compound	case	theory	remark	complexation free energy at 25 °C (reactant complex minus separated reactants) [kJ/mol]	free energy of TS1 with respect to the isolated reactants at 25 °C (Si–F formation with 2 H transfers) [kJ/mol]	free energy of the adduct intermediate relative to the isolated reactants at 25 °C [kJ/mol]	Gibbs energy of the Si–Ge cleavage/H-transfer transition state TS2 at 25 °C relative to the reactants at infinite separation [kJ/mol]	product-complex free energy at 25 °C, referenced to the free reactants [kJ/mol]
Si–Ge bond cleavage in SiH2(GeH3)-GeH3 (a cluster model of SiGe) by HF in aqueous solution	2 additional explicit H₂O, etchant at 1 mol L⁻¹, associative reaction path	ωB97M-V/SMD//B3LYP-D4	this method missed its lab check	27.8	105.4	99.2	104.7	-39.2